O-substituted N site in an a-HfO₂ stack with TiN(001) electrodes on both sides and 5.2 more O per square nanometre (in the electrode's outer plane at interface 1, at a site bonded to 1 Hf + 5 Ti, 8.6×10¹³ per cm²) was studied in PBEsol (remark: one site in one model), where its Bader charge of the O atom equals -1.33 e.